AgAl3 in #194 was studied in SCAN (remark: doubtful: it includes the strain energy of another functional's geometry), where its heat of formation equals 0.12 eV/atom.